Computed values

crystal	case	theory	remark	segregation energy from an interstitial site in bulk Al3Sc (negative if bound) (most stable site) [eV]
F_i at the Al3Sc(111)/w-AlN(000-1) (N-terminated) commensurate interface	Γ = 1/1.16 atoms/nm², 4:13 interface supercell, twisted by 13.9°, AlN lattice strained 3.2% and 3.2%	DFT-r2SCAN	not checked against measurements; an idealized interface, with no sites tried inside the AlN	-2.31